At the r²SCAN (on a learned potential's structures, which DFT didn't relax again where its forces were small, with any size correction from that potential's own relaxations) level, NbSr3LiO6 (R-3c) shows a H interstitial migration barrier of 0.52 eV.